DFT results

Formula	Space group	System	Functional	Remark	Result
rhombohedral indium gallium zinc oxide (ZnInGaO4)	#160	N on the O site, modeled as an ordered structure, defect of charge -1 at the oxygen site surrounded by 3 Ga and 1 Zn atoms	PBEsol (partly with r2SCAN force constants) + T-matrix	not checked against measurements; the defect's scattering is probably a little low; a weak resonance can come from the cell's size; the real, disordered material conducts heat much less well	ν_res for phonon scattering 2.4 THz
amorphous InGaZnO_x (In/Ga/Zn molar ratio 10/1/1)	-	In atom (bonded to 6 O at 2.10 to 2.41 Å), pristine, quenched model 3	DFT-r2SCAN	such values missed their lab check, which had only other elements; a learned potential made the glass	¹¹⁵In nuclear quadrupole coupling constant (C_Q) 234 MHz; EFG tensor asymmetry 0.68
an isolated pair of neutral Sr and Pt atoms	-	lowest electronic state found, relative to the separate atoms	scalar-relativistic r2SCAN	not checked against measurements	V(r = 0.35 Å) 10039.7 eV; V(r = 0.4 Å) 6916.0 eV; V(r = 0.45 Å) 4861.7 eV; V(r = 0.5 Å) 3445.6 eV; V(r = 0.6 Å) 1841.9 eV; V(r = 0.7 Å) 1065.8 eV
AlF on CoAl(110) with mixed Al/Co termination	-	supercell area of 0.91 nm²	optB88-vdW//rev-vdW-DF2	not checked against measurements; lies above a mixture of thinner and denser layers in rev-vdW-DF2; the program warned about an electronic state	integral adsorption energy per adsorbate at 4.4 nm⁻² (negative if bound) -2.83 eV
gas-phase dissociative ionization e⁻ + Sn(tBu)(NMe2)2 → Sn(NMe2)2⁺ + tBu + 2 e⁻	-	-	r2SCAN-D4//ωB97X-D3(BJ)	not checked against measurements	thermochemical threshold Eth(0 K) 7.37 eV
cubic indium oxide	-	N on the O site paired with the H interstitial, defect charge +1, electron spin 1/2, point symmetry ~C1	PBEsol on HSE06 geometries	this charge is never the stable one	spin population summed over all H atoms 0.00 electrons; spin population summed over all In atoms 0.00 electrons; spin population summed over all N atoms 0.73 electrons; spin population summed over all O atoms 0.27 electrons
Ni–Ba pair (neutral atoms, isolated)	-	lowest state found, E_int/Vnn, with Vnn the nuclear repulsion energy	scalar-relativistic r2SCAN	not checked against measurements	screening function χ at an internuclear separation of 0.7 Å 0.0219; screening function χ at an internuclear separation of 0.8 Å 0.0148; screening function χ at an internuclear separation of 0.9 Å 0.00984; screening function χ at an internuclear separation of 1 Å 0.00651; screening function χ at an internuclear separation of 1.1 Å 0.00432; screening function χ at an internuclear separation of 1.2 Å 0.00288
N2 on the (111) surface of platinum	-	-	detailed balance with unit sticking on optB88-vdW//rev-vdW-DF2	the same calculation in rev-vdW-DF2 missed its lab check on binding energies	log10(kd/s⁻¹) for desorption at 200 °C 12.8; log10(kd/s⁻¹) for desorption at 300 °C 13.1; log10(kd/s⁻¹) for desorption at 400 °C 13.4